{"formula": "W-doped β-Ga₂O₃ (C2/m, 2.5% of Ga sites substituted, 9.5×10²⁰ cm⁻³)", "case": "periodic array of neutral dopants, site beside 6 O, at the undoped r2SCAN lattice, no spin-orbit coupling", "xc": "LAK on r²SCAN geometries", "remark": "not checked against measurements; dopant states pin the Fermi level, so the carrier count is an estimate", "mean energy of the minority-spin W d level in the conduction band (above the valence band edge) [eV]": 6.48, "bottom of the minority-spin W d level in the conduction band (above the valence band edge) [eV]": 6.03, "top of the minority-spin W d level in the conduction band (above the valence band edge) [eV]": 6.81, "filling of the minority-spin W d level in the conduction band [%]": 0.0, "share on W of the minority-spin W d level in the conduction band [%]": 51}
{"formula": "α-quartz silicon dioxide", "sg": "P3₂21, No. 154", "case": "Se-for-O substitution (Se_O)", "xc": "HSE06", "distance from the Se atom to its nearest neighbour, O (charge +2) [Å]": 1.90, "displacement of the Se atom from the lattice site (charge +2) [Å]": 1.10, "distance from the Se atom to its nearest neighbour, Si (charge +1) [Å]": 2.28, "displacement of the Se atom from the lattice site (charge +1) [Å]": 0.76, "distance from the Se atom to its nearest neighbour, Si (charge 0) [Å]": 2.18, "displacement of the Se atom from the lattice site (charge 0) [Å]": 0.74}
{"formula": "diffusion of the Al self-interstitial along the coincidence interface of RuAl(110) with Ti-terminated TiN(111)", "case": "matched at 13:21 surface cells, rotated by 11.3°, TiN strained by 1.7% and -1.2%", "xc": "RPBE", "remark": "the same calculation in r2SCAN missed its lab check; an idealized interface; the defect's lowest form includes an antisite, and might come apart", "segregation energy from the same defect in bulk RuAl (negative if bound) [eV]": -1.67}
{"formula": "bare (11̄02) surface of α-Al₂O₃", "xc": "r²SCAN on r²SCAN+rVV10 geometries", "electronic dielectric constant (in the middle of a thin slab, along its normal)": 3.1}